Calculated properties

diamond cubic Si (#227), defect pair of Al on a lattice site and C in an interstitial position, total magnetization (μB): 0 for q = +1, 1 for q = 0, metastable minimum for q = 0 by HSE06 hybrid DFT (remark: it has rearranged away from the named sites; the same atoms are lower as another defect; such values missed their lab check) => reorganisation energy λ for q = +1, starting at the q = 0 equilibrium geometry 0.05 eV, Huang-Rhys parameter for charge state +1, from the relaxed geometry of charge state 0 1.9, effective mode energy in charge state +1, one-dimensional +1/0 configuration coordinate 25 meV, reorganisation energy λ for q = 0, starting at the q = +1 equilibrium geometry 0.05 eV, Huang-Rhys parameter for charge state 0, from the relaxed geometry of charge state +1 1.9, effective mode energy in charge state 0, one-dimensional +1/0 configuration coordinate 27 meV
clean rutile GeO2(110), ordered monolayer of the thiol C10H5F17S (R-SH → RS* + H*, R = 1H,1H,2H,2H-perfluorodecyl, H* on a surface anion) by r2SCAN+rVV10 on rev-vdW-DF2 geometries (remark: not checked against measurements; sensitive to the slab's thickness; a small difference, which magnifies errors) => incremental reaction energy per added molecule (2.24 → 2.80 nm⁻², negative if exothermic) -2.4 eV, incremental reaction energy per added molecule (2.80 → 3.74 nm⁻², negative if exothermic) -1.4 eV
α-quartz SiO2, defect pair of a Hf-for-Si substitution and a N-for-O substitution, charge +2, spin 1/2, about C1 symmetry, nucleus: O with 2 Si at 1.58 to 1.64 Å, 2.76 Å from the atom with the most spin by PBEsol on HSE06 geometries => isotropic hyperfine parameter a for ¹⁷O -3.47 MHz, ¹⁷O anisotropic HFCC A_aniso (A∥ = A_iso + 2A_aniso) -5.04 MHz, ¹⁷O quadrupolar coupling constant C_Q -5.07 MHz, net spin within the atom's Voronoi cell 0.028 electrons
(0001)-oriented α-Al2O3 with its surface hydroxylated to 15.3 bridging OH per nm², C atom (bonded to 3 H and C; one of 6 alike) of intact adsorbed Al(iBu)3, adsorbed at a surface density of 0.73 × 10¹⁴ per cm² by HSE06 ΔSCF on r2SCAN+rVV10 geometries (remark: its lab check passed, but had no case like this) => C 1s BE (vs. E_vac of the adsorbate-free surface, one-point calibration to experiment) 288.63 eV